DFT results

When orthorhombic TaCuSi in No. 62 is calculated with DFT (r2SCAN), the Cu quadrupolar coupling constant C$_{Q}$ (absolute value) is 5.30 MHz, the highest pure quadrupole resonance frequency of copper is 2.84 MHz, the EFG V$_{zz}$ (Si) is 2.74 ×10²¹ V/m² and the EFG asymmetry parameter η at the Si site is 0.12. We ran DFT (r2SCAN) on orthorhombic ThRuAl in No. 62 and found that its Ru quadrupolar coupling constant C$_{Q}$ (absolute value) is 108 MHz, its highest pure quadrupole resonance frequency of ruthenium is 30.1 MHz, its EFG V$_{zz}$ (Al) is -1.11 ×10²¹ V/m², its EFG asymmetry parameter η at the Al site is 0.21, its Al quadrupolar coupling constant C$_{Q}$ (absolute value) is 3.93 MHz and its highest pure quadrupole resonance frequency of aluminum is 1.17 MHz. When tetragonal LaIrCuGe$_{2}$ in No. 119 is calculated with DFT (r2SCAN), the Cu quadrupolar coupling constant C$_{Q}$ (absolute value) is 15.0 MHz, the highest pure quadrupole resonance frequency of copper is 7.52 MHz, the EFG V$_{zz}$ (Ge) is 7.42 ×10²¹ V/m², the EFG asymmetry parameter η at the Ge site is 0.94, the Ge quadrupolar coupling constant C$_{Q}$ (absolute value) is 35.2 MHz and the highest pure quadrupole resonance frequency of germanium is 5.42 MHz. We ran DFT (r2SCAN) on orthorhombic SrPdZn$_{2}$Sn in No. 44 and found that its Pd quadrupolar coupling constant C$_{Q}$ (absolute value) is 108 MHz, its highest pure quadrupole resonance frequency of palladium is 31.1 MHz, its EFG V$_{zz}$ (Sn) is 8.19 ×10²¹ V/m² and its EFG asymmetry parameter η at the Sn site is 0.35. We ran DFT (r2SCAN) on monoclinic VNiPd$_{4}$ in No. 12 and found that its Ni quadrupolar coupling constant C$_{Q}$ (absolute value) is 9.20 MHz and its highest pure quadrupole resonance frequency of nickel is 4.60 MHz. We ran DFT (r2SCAN) on monoclinic LaRuGa$_{2}$ in No. 11 and found that its Ru quadrupolar coupling constant C$_{Q}$ (absolute value) is 154 MHz, its highest pure quadrupole resonance frequency of ruthenium is 45.8 MHz, its EFG V$_{zz}$ (Ga) is -5.30 ×10²¹ V/m², its EFG asymmetry parameter η at the Ga site is 0.71, its Ga quadrupolar coupling constant C$_{Q}$ (absolute value) is 21.9 MHz and its highest pure quadrupole resonance frequency of gallium is 11.8 MHz. When monoclinic RbHgInCl$_{4}$ in No. 11 is calculated with r2SCAN+rVV10, the In quadrupolar coupling constant C$_{Q}$ (absolute value) is 154 MHz and the highest pure quadrupole resonance frequency of indium is 24.9 MHz. We ran DFT (r2SCAN) on orthorhombic Ba$_{2}$CuZn in No. 38 and found that its Zn quadrupolar coupling constant C$_{Q}$ (absolute value) is 11.9 MHz and its highest pure quadrupole resonance frequency of zinc is 3.15 MHz. When TiIrGa2 in Cmcm is calculated with DFT (r2SCAN), the Ga quadrupolar coupling constant C$_{Q}$ (absolute value) is 14.8 MHz and the highest pure quadrupole resonance frequency of gallium is 7.48 MHz. When triclinic C$_{22}$H$_{18}$Cl$_{2}$N$_{2}$Pd in No. 2 is calculated with r2SCAN+rVV10, the Cl quadrupolar coupling constant C$_{Q}$ (absolute value) is 36.9 MHz and the highest pure quadrupole resonance frequency of chlorine is 18.5 MHz. We ran r2SCAN+rVV10 on trigonal ordered Cs$_{1.5}$Li$_{0.5}$MgCl$_{4}$ in No. 164 and found that its Mg quadrupolar coupling constant C$_{Q}$ (absolute value) is 5.40 MHz and its highest pure quadrupole resonance frequency of magnesium is 1.62 MHz. When rhombohedral Ba$_{2}$BiCl in No. 166 is calculated with r2SCAN+rVV10, the Bi quadrupolar coupling constant C$_{Q}$ (absolute value) is 180 MHz, the highest pure quadrupole resonance frequency of bismuth is 30.0 MHz, the EFG V$_{zz}$ (Cl) is -3.13 ×10²¹ V/m², the EFG asymmetry parameter η at the Cl site is 0.00, the Cl quadrupolar coupling constant C$_{Q}$ (absolute value) is 6.18 MHz and the highest pure quadrupole resonance frequency of chlorine is 3.09 MHz.